formula  symmetry  functional  volume [Å³/atom]
RbErMgCl$_{6}$  P-31c  r2SCAN+rVV10  30.1
Y$_{2}$GeCl$_{2}$  P-3m1  r2SCAN+rVV10  26.2